{"compound": "cubic lanthanum oxide", "space_group": "Ia-3", "system": "Al replacing La, 24d site, 6-fold O coordination, mean distance 2.45 Å", "method": "DD-RSH-CAM", "remark": "this charge state isn't settled", "nearest-neighbour distance d_NN of Al (neighbour: O), charge +4 [Å]": 1.75, "Al displacement from the ideal lattice site, charge state +4 [Å]": 0.92}